According to r²SCAN, CoIrMn6 in I4/mmm has a volume of 13.5 Å³/atom.
At the r²SCAN level, Cu2O6W in P21 shows a volume of 11.2 Å³/atom.
According to r²SCAN, B5Ir2Os4 in P63/mmc has a volume of 10.8 Å³/atom.
At the r²SCAN level, O2Zr3 in Amm2 (non-spin-polarized) shows a volume of 15.1 Å³/atom.
According to r2SCAN+U+rVV10, AgF2MnO4Sb in P-1 has a volume of 11.6 Å³/atom.
According to r²SCAN, F6KSb in Fm-3m has a volume of 23.2 Å³/atom.
According to r²SCAN, FNb in Cmmm has a volume of 14.8 Å³/atom.
At the r2SCAN+rVV10 level, Br6SiYb in P1 shows a volume of 35.7 Å³/atom.
According to r²SCAN, Ga4Li11Rh in P-43m has a volume of 15.3 Å³/atom.
At the r2SCAN+rVV10 level, CuHfTaTe5 in P21/c shows a volume of 28.8 Å³/atom.
According to r²SCAN, N6NbTi4W in Cm has a volume of 9.8 Å³/atom.
According to r²SCAN, MnPtS4 in Imma has a volume of 19.6 Å³/atom.
According to r2SCAN+rVV10, CO2Ti4 in Cmmm has a volume of 10.8 Å³/atom.
At the r2SCAN+U+rVV10 level, O7TiW2 in P21 shows a volume of 11.3 Å³/atom.
At the r²SCAN level, Sr3O2(SO4) in C2/m shows a volume of 15.4 Å³/atom.
At the r²SCAN level, F6RaZr in Fm-3m shows a volume of 25.9 Å³/atom.
At the r2SCAN+U level, Cs23O35Ti12 in Cm shows a volume of 23.4 Å³/atom.
According to r²SCAN, Cr2GeO5 in P-1 has a volume of 10.5 Å³/atom.
According to r²SCAN, Co4NiGa5 in P4/m has a volume of 11.8 Å³/atom.
According to r²SCAN, SrInO2(NO2) in P21/m has a volume of 14.0 Å³/atom.
At the r2SCANh level, Cr3O5 in C2/c shows a volume of 9.7 Å³/atom.
According to r²SCAN, CaIr5Si3 in P21/m has a volume of 15.1 Å³/atom.
According to r2SCAN+U, GeMoO6Ti in Pmn21 has a volume of 10.4 Å³/atom.
At the r²SCAN level, Al2LaO6Y in R32 shows a volume of 10.6 Å³/atom.